First-principles data

Sn2KCl5 in I4/mcm by r2SCAN+rVV10 -> cell volume per atom 26.9 A^3/atom
SnCaF6 in Fm-3m by r2SCAN meta-GGA -> magnetization M 0.00 μB/atom
FeLu2Na2O5 in P1 by r2SCAN+U -> formation energy per atom -2.78 eV per atom
HgRbCsCl4 in Ama2 by r2SCAN+rVV10 -> formation energy per atom -1.69 eV per atom
FeCsO2 in Ima2 by DFT (PBE) -> magnetization M 0.00 μB/atom
RbICl in P42/m by DFT (PBE) -> magnetization M 0.00 μB/atom
AcLi6Sb3 in R-3m by r2SCAN+D4 -> mass density 4.89 g cm⁻³, E_hull (compound itself excluded from the hull) 2 meV atom⁻¹
ZnLaSb2 in P4/nmm by r2SCAN+rVV10 -> computed band gap 0.00 eV